Computed values

Pt1 S1 Se1 [P63mc], P = 1 GPa | LDA | density of states within about 0.2 eV of the Fermi energy: 0.589 states/eV per atom
O2 Pb1 Sn1 Te1 [I4mm], in the unit cell of PbSnO2Se | r²SCAN | density of states within about 0.2 eV of the Fermi energy: 0.323 states/eV per atom
Co7Ni [Pmm2], +1.5% biaxial strain in the (001) plane | r²SCAN | density of states within about 0.2 eV of the Fermi energy: 0.808 states/eV per atom | spin polarization near E_F: -70.59 % | maximum spin magnetic moment on a single atom: 1.857 μ_B | energy relative to the unstrained structure: 4.744 meV per atom | average in-plane stress (tensile positive): 4.537 GPa
L12 TiPt3 [Pm-3m], -0.5% biaxial strain in the (110) plane | GGA-PBEsol (remark: doubtful: the k-mesh, or the interpolation on it, may be too coarse) | density of states within about 0.2 eV of the Fermi energy: 0.368 states/eV per atom
SnGe [I-4m2], +2.4% uniaxial strain along [110] | GGA-PBEsol | density of states within about 0.2 eV of the Fermi energy: 0.441 states/eV per atom | average v_F: 12.55 10⁵ m/s | uniaxial stress σ (positive in tension): 2.406 GPa
C1 Cu6 Se1 [P-6m2], P = 12 GPa | SCAN | density of states within about 0.2 eV of the Fermi energy: 0.176 states/eV per atom
nickel antimonide NiSb2 [Pnnm], (010) plane strained biaxially by +1.6%, remaining dimensions unchanged | GGA-PBEsol | density of states within about 0.2 eV of the Fermi energy: 0.420 states/eV per atom | energy relative to the unstrained structure: 7.288 meV per atom | average in-plane stress (tensile positive): 3.416 GPa
Cd1 Se1 Sn1 Te1 [R3m] | r2SCAN+rVV10+SOC | density of states within about 0.2 eV of the Fermi energy: 0.084 states/eV per atom
NiFe intermetallic [Pm-3m] | GGA-PBE | density of states within about 0.2 eV of the Fermi energy: 1.570 states/eV per atom | spin polarization near E_F: -80.84 % | maximum spin magnetic moment on a single atom: 2.804 μ_B | E − E(C2/m): 88.62 meV per atom [lab value: Fe0.5Ni0.5 (alloy, Fm-3m): ordered moment 2.54 μB (single crystal, for Fe, 300 K, disordered, neutron scattering)]
LiMgGa2Ge2 [P3m1], +6.75% shear strain between [0001] and [1-100] | AM05 | density of states within about 0.2 eV of the Fermi energy: 0.294 states/eV per atom | energy relative to the unstrained structure: 7.389 meV per atom | shear component of the stress tensor: 1.922 GPa
Ag3Cu3Sn2 intermetallic [Pmm2] | LDA | density of states within about 0.2 eV of the Fermi energy: 0.291 states/eV per atom
C1 Na6 Se1 [P-6m2] | GGA-PBEsol | density of states within about 0.2 eV of the Fermi energy: 0.221 states/eV per atom
Fe5Pd2PtNi2 intermetallic [P4mm], in the unit cell of Fe5Co2PtNi2 | LDA | density of states within about 0.2 eV of the Fermi energy: 1.087 states/eV per atom | spin polarization near E_F: -71.07 % | maximum spin magnetic moment on a single atom: 2.831 μ_B
P1 Pb2 S6 Sc1 [Fm-3m], P = 8 GPa | GGA-PBEsol | density of states within about 0.2 eV of the Fermi energy: 0.381 states/eV per atom
CuPdNiGa intermetallic [F-43m], P = 2.5 GPa | optB88-vdW | density of states within about 0.2 eV of the Fermi energy: 0.525 states/eV per atom | average v_F: 5.757 10⁵ m/s
YAuCu4 intermetallic [F-43m], +3% isotropic strain within the (001) plane | GGA-PBE | density of states within about 0.2 eV of the Fermi energy: 0.531 states/eV per atom | energy relative to the unstrained structure: 10.65 meV per atom | average in-plane stress (tensile positive): 3.987 GPa
Ag3Sn4 intermetallic [Amm2] | r²SCAN | density of states within about 0.2 eV of the Fermi energy: 0.337 states/eV per atom
europium copper phosphide EuCuP [P63/mmc], in the unit cell of BaCuP | LDA (remark: doubtful) | density of states within about 0.2 eV of the Fermi energy: 1.116 states/eV per atom | spin polarization near E_F: 82.15 %
tantalum niobium carbide TaNbC2 [Pmm2] | GGA-PBE | density of states within about 0.2 eV of the Fermi energy: 0.805 states/eV per atom | average v_F: 3.485 10⁵ m/s
Li2PbSn intermetallic [P4/mmm], +3% strain along [110], no Poisson relaxation | GGA-PBE (remark: doubtful: the k-mesh, or the interpolation on it, may be too coarse) | density of states within about 0.2 eV of the Fermi energy: 0.398 states/eV per atom | average v_F: 9.878 10⁵ m/s
C2 Ge1 Si1 [Pmm2] | LAK | density of states within about 0.2 eV of the Fermi energy: 0.233 states/eV per atom | average v_F: 7.904 10⁵ m/s
As1 Ga2 N1 [Pmn21] | r²SCAN | density of states within about 0.2 eV of the Fermi energy: 0.022 states/eV per atom
chromium titanium hafnium nitride CrTiHfN3 [I4mm], [110], [001] shear strain component = +6.75% | RPBE | density of states within about 0.2 eV of the Fermi energy: 0.358 states/eV per atom | spin polarization near E_F: -6.46 % | maximum spin magnetic moment on a single atom: 2.307 μ_B
C40 VSi2 [P6422] | r²SCAN | density of states within about 0.2 eV of the Fermi energy: 0.543 states/eV per atom
lanthanum cobalt vanadium sulfide La2CoVS6 [P4/mmm] | GGA-PBE | density of states within about 0.2 eV of the Fermi energy: 0.661 states/eV per atom | spin polarization near E_F: 81.81 % | maximum spin magnetic moment on a single atom: 1.167 μ_B
Ge2 Pb1 Si1 [P-4m2], -0.5% isotropic strain within the (001) plane | LDA | density of states within about 0.2 eV of the Fermi energy: 0.051 states/eV per atom | energy relative to the unstrained structure: 0.461 meV per atom | average in-plane stress (tensile positive): -0.553 GPa
LaIrP [I41md], -2.25% biaxial strain in the (110) plane | LDA | density of states within about 0.2 eV of the Fermi energy: 0.681 states/eV per atom
CaPb2 intermetallic [P63/mmc], -1% isotropic strain within the (0001) plane | GGA-PBE | density of states within about 0.2 eV of the Fermi energy: 0.442 states/eV per atom
C1 Ga1 Ge1 V1 [P3m1], P = 1.5 GPa | GGA-PBEsol | density of states within about 0.2 eV of the Fermi energy: 0.617 states/eV per atom | spin polarization near E_F: -20.44 %
FeCoNi2B2 [Fmm2], -2.4% uniaxial strain along [010] | RPBE | density of states within about 0.2 eV of the Fermi energy: 0.890 states/eV per atom | spin polarization near E_F: -38.14 % | maximum spin magnetic moment on a single atom: 1.847 μ_B
vanadium iron carbide VFeC [P3m1] | AM05 | density of states within about 0.2 eV of the Fermi energy: 1.039 states/eV per atom | average v_F: 2.231 10⁵ m/s | spin polarization near E_F: 1.54 % | maximum spin magnetic moment on a single atom: 0.680 μ_B
In [Im-3m] | BLYP | density of states within about 0.2 eV of the Fermi energy: 0.534 states/eV per atom | average v_F: 11.96 10⁵ m/s | isotropic shear modulus μ (Hill approximation): 2.39 GPa | modulus of elasticity (Hill average): 6.92 GPa | elastic stiffness coefficient c11: 24.38 GPa | elastic stiffness coefficient c12: 22.00 GPa [lab value: In (A6, I4/mmm): shear modulus 3.68 GPa; In (tetragonal, I4/mmm): Young's modulus 10.5 GPa]